orthorhombic calcium gold tin nitride Ca₄AuSnN₂ (space group Amm2) was studied in r2SCAN, where its width of the photon-energy range with hyperbolic dispersion equals 0.91 eV and its average imaginary part of the interband relative permittivity (800–2500 nm) equals 7.2.